Calculated properties

compound, space group, system, theory, remark, result
"(B, Ta) co-doped anatase TiO2 (1 B_Ti + 1 Ta_Ti in 8 f.u.)", -, "lowest-energy configuration found, zero stress", DFT-PBEsol, the same calculation in r2SCAN+rVV10 missed its lab check; these methods wrongly put other TiO2 phases below rutile, energy relative to the rutile phase -13.4 meV per formula unit
anatase TiO2 with 2 La for Ti and 1 O vacancy in 8 formula units, -, "lowest arrangement found, stress-free, space group P1", DFT (LDA), not checked against measurements; the anatase cell is probably only metastable; the anatase cell is partly reconstructed, calculated band gap 2.5 eV
free-standing (001) slab of polar orthorhombic (Pca21) Hf0.5Zr0.5O2 with 8 cation layers, -, "polar c axis, layer-by-layer Hf/Zr ordering, coverage of 2 H2O on each face with 1 H⁺ relocated from the positive to the negative face, both per 26 Å²", r²SCAN+rVV10, not checked against measurements, effective coordination number in cation layer 7 (counted from the polarization's positive face) 6.7; effective coordination number in cation layer 8 (counted from the polarization's positive face) 6.8
Sr-doped polar orthorhombic HfO2 (Pca2₁) with Sr on 3.12% of cation sites and charge-compensating vacancies on 1.56% of O sites, -, "single-domain (111) epitaxial film at 0% in-plane biaxial strain, single Hf31SrO63 SQS, 1 ∥ long axis, 3 ∥ polarization defined relative to the fluorite phase", DFT (LDA), not checked against measurements, elastic constant C11 409 GPa; elastic constant C22 391 GPa; elastic constant C33 384 GPa; elastic constant C23 132 GPa; elastic constant C13 132 GPa; elastic constant C12 163 GPa
amorphous Al2O3 with 7.2 OH per nm², -, "reaction O-H* + Si(nPr)Cl3 → O-Si(nPr)Cl2* + HCl (Si(nPr)Cl3 = trichloro(propyl)silane), 1.11 nm² cell", r²SCAN+rVV10, not checked against measurements; one patch of a glass that a learned potential made; other bonds change too; the slab has a lower form, reaction energy (from the separated reactants to the adsorbed products) -1.51 eV; reaction energy (from the separated reactants to the separated products) -1.03 eV; desorption energy of the gaseous product 0.49 eV
gaseous ZnEt(vinyl), -, name: ethyl(vinyl)zinc, CCSD(T)//ωB97X-D3(BJ), not checked against measurements, vertical ionization energy 9.13 eV; adiabatic ionization energy 8.60 eV
reaction CO2* → CO* + O* on Al/Ni-terminated NiAl(110) precovered with 8.5 CO per nm², -, slab cell with a surface area of 0.94 nm², rev-vdW-DF2, not checked against measurements; the surface itself rearranges, reaction energy (each species adsorbed separately) -0.31 eV
aqueous oxidation of the Si-Si bond of Si(OH)-Si under the dimer of a nine-atom cage cut from Si(100) and capped with H (a cluster model of silicon) by HO2⁻, -, "extra explicit H2O: 3, etchant: 1 mol/L, reaction type: multistep oxidation", ωB97M-V/C-PCM//B3LYP-D4, this method missed its lab check, "Gibbs energy barrier at 25 °C (largest rise from the reactants or any minimum reached first) 30.1 kJ/mol; log10 of the Eyring rate per bond in s⁻¹ (25 °C, 1 mol/L of etchant) 7.5"
vapor-phase elimination of atomic I from RuOI2 to give RuOI, -, -, CCSD(T)//ωB97X-D3(BJ), not checked against measurements; some of this molecule's thresholds have a large triples correction; a ground state's spin is unsure, bond dissociation energy at 0 K 2.60 eV
the gas-phase dissociation ClO → O + Cl, -, -, CCSD(T)//ωB97X-D3(BJ), not checked against measurements, bond dissociation energy at 0 K 2.61 eV
gaseous WOCl2, -, at 10 Pa with 100 Pa N2 as the bath gas, unimolecular rate theory on PBE0-D3(BJ), the same calculation in ωB97M-V missed its lab check on main-group rates; a ground state's spin is unsure, log10 of an upper bound on the total one-step unimolecular decomposition rate in s⁻¹ (100 °C) -48.4; log10 of an upper bound on the total one-step unimolecular decomposition rate in s⁻¹ (200 °C) -35.5; log10 of an upper bound on the total one-step unimolecular decomposition rate in s⁻¹ (300 °C) -27.1; log10 of an upper bound on the total one-step unimolecular decomposition rate in s⁻¹ (400 °C) -21.3
amorphous HfO2 with 6.7 OH per nm², -, "reaction [C4H4N]* + HfCl4 → Cl* + [C4H4N]HfCl3 at a full inhibitor layer of pyrrole (bound by pyrrole + OH* → C4H4N* + H2O; 3.3 per nm²), less one molecule per cell,, 1.19 nm² cell, gas at 10 Pa", transition-state theory on rev-vdW-DF2//r²SCAN+rVV10, "not checked against measurements; from a constrained structure, not a true saddle; in the adsorbed product the ligand only bridges to the surface; one patch of a glass that a learned potential made; the products lie above the transition state; with estimated vibrations", log10 of the reverse rate constant in s⁻¹ (250 °C) 11.3
gaseous InH(OtBu), -, name: (tert-butoxo)hydridoindium, ωB97X-D3(BJ), -, In-H distance (center to ligand) 1.763 Å; In-O distance 1.998 Å; H-In-O angle 111 degrees
the reaction Al(CH3CH(CH2)CH3)Cl2* → Al(CH3CH(CH2)CH3)Cl* + Cl* on Al-terminated RuAl(100), -, -, harmonic transition-state theory on r²SCAN+rVV10//rev-vdW-DF2, the same calculation in rev-vdW-DF2 missed its lab check on barriers, "log10 of the forward rate constant in s⁻¹ (200 °C) 6.4; log10 of the forward rate constant in s⁻¹ (300 °C) 7.5; log10 of the forward rate constant in s⁻¹ (400 °C) 8.4; log10 of the backward rate constant in s⁻¹ (300 °C, per site at unit coverages) 12.2; log10 of the reaction probability per collision from the gas (300 °C) 0.0"
aqueous-phase conversion of [VO2(OH)2]⁻ to [VO2(H3SiO4)(OH)]⁻ by H4SiO4 with release of H2O, -, "ligand, in any protonation state: silicate", r²SCAN-D4/SMD//B3LYP-D4 with no outer waters, "not checked against measurements, and ωB97M-V/SMD's mean absolute error on binding constants is 8.1 log units", log10 of the equilibrium constant at 25 °C 2.1
clean W(110) surface, -, "reaction FC6H4NH2 → C6H5FN* + H* (by N-H scission), in-plane cell area 1.13 nm²", RPBE//r²SCAN+rVV10, r2SCAN+rVV10 missed its lab check on barriers, activation barrier (from the adsorbed state) 0.86 eV; transition-state energy (relative to the separated reactants) -0.31 eV
boron-doped germanium (Fd-3m) with a substitutional dopant concentration of 8.1×10²⁰ cm⁻³ (1.85 at.%), -, "periodic dopants in charge state q = 0, undoped lattice parameters from r2SCAN, w/o SOC, CB edge taken as Ec(L)", HSE06 on r²SCAN geometries, this method missed its lab check, rise of the absorption edge (undoped host with as many holes in jellium) 0.656 eV; optical effective mass (undoped host with as many holes in jellium) 0.293 m_e; unscreened plasma energy (undoped host with as many holes in jellium) 1.95 eV
L12 ScPt3, Pm-3m, r2SCAN structure, DFT-HSE06, -, product ρλ of resistivity and mean free path (constant mean free path) 10.5 ×10⁻¹⁶ Ω m²
*CH3CCHCCH2 → *CH2CCHCCH2 + *H on the Al/Rh-terminated RhAl(110) facet, -, -, r²SCAN+rVV10//rev-vdW-DF2, not checked against measurements, reaction energy (each species adsorbed separately) -0.08 eV
ionizing electron–TaCl(NH2) collision producing TaCl + NH2⁺ + 2e in the gas phase, -, -, CCSD(T)//ωB97X-D3(BJ), not checked against measurements; a ground state's spin is unsure, thermochemical threshold energy at 0 K 15.69 eV
one Cr atom on free-standing monolayer 1T-PtSe2 with one Pt vacancy, -, -, HSE06+rVV10 on r²SCAN+rVV10 geometries, the same calculation in r2SCAN+rVV10 missed its lab check; may not be converged; the atom pulls one of the sheet's from its place; a much deeper state that heals the lattice may be missing, "binding energy (at its deepest site, against the free atom, positive if bound) 7.14 eV; energy relative to an adatom on the pristine sheet (at its deepest site) -5.62 eV"
the aqueous cleavage of the Si-N bond of SiF3-N(SiH3)2 (a cluster model of silicon nitride) by water (helped by HF), -, "3 further explicit waters, etchant at 1 mol/L, associative path", r²SCAN-D4/SMD//B3LYP-D4, this method missed its lab check; a structure keeps a stray imaginary mode; ωB97M-V's Si-N barriers are far below those from measured etch rates, "Gibbs energy barrier at 25 °C (largest rise from the reactants or any minimum reached first) 69.5 kJ/mol; log10 of the Eyring rate per bond in s⁻¹ (25 °C, 1 mol/L of etchant) 0.6"
amorphous WO3 with 4.1 × 10¹⁴ OH/cm² (model of W native oxide), -, "reaction O-H* + Mo(C6H6)2 → O-Mo(C6H6)(C6H6·H)*, in-plane cell area 1.46 nm²", r²SCAN+rVV10, one patch of a glass that a learned potential made, length of the new H-C bond in the product 1.09 Å; length of the new Mo-O bond in the product 2.15 Å
HfF4(100) carrying one additional HfF4 formula unit, -, "reaction Hf(CH3)2* + F* + CH4(g) → Hf(CH3)3* + HF(g) at the added Hf atom (originally bonded to 6 F), 1.52 nm² slab cell", rev-vdW-DF2//r²SCAN+rVV10, not checked against measurements, reaction energy of the ligand's uptake 2.26 eV